Compound; Method; Remark; ρ [g cm⁻³]; CN_avg; Mean bond length ⟨d⟩ [Å]; Formation energy per atom [eV per atom]
amorphous Co22Fe46P17Ti15; r²SCAN; a learned potential made the glass; 6.930; 12.3; 2.597; -0.246